Computed values

## the aqueous cleavage of the Si-N bond of Si(NH2)3-N(SiH3)2 (a cluster model of silicon nitride) by two HF, 3 further explicit waters, etchant at 1 mol/L, its parts already together, associative path
PBE0-D3(BJ)/SMD//B3LYP-D4 results
remark: this method missed its lab check; probably overstates the barrier, as another protonated group would leave first; another path, with a much lower barrier, may be taken instead; ωB97M-V's Si-N barriers are far below those from measured etch rates
Gibbs free energy barrier at 25 °C (largest rise from the reactants or any preceding minimum): 73.5 kJ/mol
per-bond log10 TST rate (rate in s⁻¹) for 1 M preassociated etchant at T = 25 °C: -0.1